The reaction 1/2 S2(g) → S(surface) on initially clean Si(100)-p(2×2) with buckled dimers after adsorption of 1.7 S atoms per nm² (1.18 nm² cell) was studied in r2SCAN+rVV10 (remark: this method missed its lab check on metals), where its average ΔE of reaction over the coverage range from zero to the present coverage equals -2.55 eV and its coverage-averaged reaction energy, 0.8 nm⁻² → this coverage equals -2.54 eV.